First-principles data

Calculations on cesium tantalum iodide (Cs2TaI6) in #225 with r2SCAN+rVV10 yield a mean Bader basin volume (Cs) of 39.2 Å³, a mean Bader basin volume (Ta) of 15.4 Å³ and a mean Bader basin volume (I) of 47.3 Å³.
Calculations on silver-site gadolinium in AgIn2AsS2 in #119 (in the growth that favours it most) with r2SCAN+rVV10 with HSE06 band edges (remark: further charges may be stable) yield a formation energy with Fermi level at valence band top (charge +2) of 0.10 eV, a formation energy with Fermi level at valence band top (charge +1) of 0.86 eV and a formation energy with Fermi level at valence band top (charge 0) of 1.65 eV.